Y4Mn7Ge6 (Im-3m)
functional: r²SCAN
bulk modulus: 82 GPa